First-principles data

Crystal & Case & Theory & Remark & l = 0 component of the spin population in the atom's PAW augmentation sphere [electrons] & p-projected spin density integrated over the atomic PAW sphere [electrons] & Spin-up minus spin-down d occupation in the atom's PAW sphere [electrons] \\
\hline
amorphous InGaZnO4 of low density (4.75 g/cm³) & Zn atom (neighbours O at 1.89, 1.90 and 2.04 Å; nearest metal In at 2.83 Å; 1.87 Å from the defect) at an O vacancy (charge +1; the missing O was bonded to 1 In, 1 Ga and 1 Zn; nearest metals Zn at 1.9 Å, In at 2.1 Å, Ga at 2.1 Å, Ga at 3.1 Å and Zn at 3.7 Å) & r²SCAN & a learned potential made the glass; this form is never the stable one in HSE06 & 0.015 & 0.020 & 0.014 \\